{"formula": "β-Ga2O3 (C2/m) containing S_O defects at 6.3×10²⁰ cm⁻³ (1.11% of all O sites)", "case": "periodic array of neutral dopants, site next to 3 Ga (1 tetrahedral), undoped r2SCAN lattice, no SOC", "xc": "TASK on r²SCAN geometries", "remark": "the same calculation in HSE06 missed its lab check; other states lie between the host-like edges", "calculated shift in bandgap energy from the undoped to the doped crystal (host-like band edges) [eV]": 0.097}
{"formula": "Ia-3 phase of In2O3 with bromine incorporated at 1.04% of its oxygen sites (4.8×10²⁰ dopants per cm³)", "case": "periodic charge-neutral doping, pristine r2SCAN lattice constants, SOC not included", "xc": "r²SCAN", "remark": "the same calculation in HSE06 missed its lab check", "calculated shift in bandgap energy from the undoped to the doped crystal (host-like band edges) [eV]": 0.005}
{"formula": "α-phase Ga2O3 (space group R-3c) with 6.25% of the Ga atoms replaced by Ce (2.6×10²¹ cm⁻³)", "case": "periodic charge-neutral doping, pristine r2SCAN lattice constants, SOC not included", "xc": "LAK on r²SCAN geometries", "remark": "the same calculation in HSE06 missed its lab check; dopant states pin the Fermi level, so the carrier count is an estimate", "calculated shift in bandgap energy from the undoped to the doped crystal (host-like band edges) [eV]": 0.319}
{"formula": "GaN:Sb (P63mc, [Sb] = 1.2×10²¹ cm⁻³, 2.78% of N sites)", "case": "periodic charge-neutral doping, pristine r2SCAN lattice constants, SOC not included", "xc": "TASK on r²SCAN geometries", "remark": "the same calculation in HSE06 missed its lab check; other states lie between the host-like edges", "calculated shift in bandgap energy from the undoped to the doped crystal (host-like band edges) [eV]": 0.182}
{"formula": "MgZnO2 in space group Pmc2₁ doped to 1.3×10²¹ cm⁻³ with In on the Mg sublattice (6.25% of sites)", "case": "ordered-alloy model without spin-orbit coupling, periodic arrangement of neutral dopant atoms, undoped bulk r2SCAN cell dimensions", "xc": "LAK on r²SCAN geometries", "remark": "the same calculation in HSE06 missed its lab check", "calculated shift in bandgap energy from the undoped to the doped crystal (host-like band edges) [eV]": -0.244}
{"formula": "C-doped AlAs (F-43m, 6.8×10²⁰ cm⁻³, 3.12% of As sites substituted)", "case": "periodic charge-neutral doping, pristine r2SCAN lattice constants, SOC not included", "xc": "TASK on r²SCAN geometries", "remark": "the same calculation in HSE06 missed its lab check", "calculated shift in bandgap energy from the undoped to the doped crystal (host-like band edges) [eV]": -0.036}
{"formula": "α-Ga2O3 (R-3c) with Ge on 3.12% of the Ga sites (1.3×10²¹ cm⁻³)", "case": "periodic array of neutral dopants, at the undoped r2SCAN lattice, no spin-orbit coupling", "xc": "HSE06 on r²SCAN geometries", "remark": "this method missed its lab check", "calculated shift in bandgap energy from the undoped to the doped crystal (host-like band edges) [eV]": -0.220}
{"formula": "F-43m ZnTe with [Li_Zn] = 1.1×10²¹ cm⁻³ (6.25% of Zn sites)", "case": "regular array of uncharged dopant atoms, r2SCAN+rVV10-optimized cell of the undoped host, spin-orbit effects omitted", "xc": "r²SCAN", "remark": "the same calculation in HSE06 missed its lab check", "calculated shift in bandgap energy from the undoped to the doped crystal (host-like band edges) [eV]": 0.095}
{"formula": "heavily Y-doped GaN (P6₃mc) at a doping level of 6.1×10²⁰ cm⁻³ (1.39% of Ga replaced)", "case": "periodic charge-neutral doping, pristine r2SCAN lattice constants, SOC not included", "xc": "r²SCAN", "remark": "the same calculation in HSE06 missed its lab check", "calculated shift in bandgap energy from the undoped to the doped crystal (host-like band edges) [eV]": 0.046}
{"formula": "Mg-doped InSb (F-43m, 4.5×10²⁰ cm⁻³, 3.12% of In sites substituted)", "case": "regular array of uncharged dopant atoms, r2SCAN+rVV10-optimized cell of the undoped host, spin-orbit effects omitted", "xc": "HSE06 on r²SCAN geometries", "remark": "this method missed its lab check", "calculated shift in bandgap energy from the undoped to the doped crystal (host-like band edges) [eV]": 0.047}
{"formula": "InGaZnO4 (R3m) with Y on 6.25% of the In sites (7.7×10²⁰ cm⁻³)", "case": "crystal with Ga and Zn in separate layers, periodic array of neutral dopants, at the undoped r2SCAN lattice, no spin-orbit coupling", "xc": "TASK on r²SCAN geometries", "remark": "the same calculation in HSE06 missed its lab check", "calculated shift in bandgap energy from the undoped to the doped crystal (host-like band edges) [eV]": 0.075}
{"formula": "Cd-doped InSb (F-43m, 2.3×10²⁰ cm⁻³, 1.56% of In sites substituted)", "case": "regular array of uncharged dopant atoms, r2SCAN+rVV10-optimized cell of the undoped host, spin-orbit effects omitted", "xc": "r²SCAN", "remark": "the same calculation in HSE06 missed its lab check", "calculated shift in bandgap energy from the undoped to the doped crystal (host-like band edges) [eV]": -0.004}
{"formula": "MgZnO2 (Pmc21) with Ce on 12.5% of the Mg sites (2.6×10²¹ cm⁻³)", "case": "ordered alloy, periodic array of neutral dopants, at the undoped r2SCAN lattice, no spin-orbit coupling", "xc": "TASK on r²SCAN geometries", "remark": "the same calculation in HSE06 missed its lab check", "calculated shift in bandgap energy from the undoped to the doped crystal (host-like band edges) [eV]": -0.052}
{"formula": "F-43m BAs with [C_B] = 1.1×10²¹ cm⁻³ (3.12% of B sites)", "case": "periodic charge-neutral doping, pristine r2SCAN lattice constants, SOC not included", "xc": "TASK on r²SCAN geometries", "remark": "the same calculation in HSE06 missed its lab check; its carriers are neither clearly free nor bound", "calculated shift in bandgap energy from the undoped to the doped crystal (host-like band edges) [eV]": -0.072}
{"formula": "BP (F-43m) with Si on 6.25% of the P sites (2.7×10²¹ cm⁻³)", "case": "periodic array of neutral dopants, at the undoped r2SCAN lattice, no spin-orbit coupling", "xc": "HSE06 on r²SCAN geometries", "remark": "this method missed its lab check", "calculated shift in bandgap energy from the undoped to the doped crystal (host-like band edges) [eV]": -0.230}